Calculated properties

r²SCAN gives SrGe3Si (space group I4mm) a volume of 21.7 Å³/atom.
TM predicts that CuPt2 (space group I4/mmm) has a volume of 13.8 Å³/atom.
r²SCAN predicts that AgAl2Sc3Se8 (space group R3m) has a volume of 23.9 Å³/atom.
PBEsol predicts that Ir2Al3 (space group P-3m1) has a volume of 15.4 Å³/atom.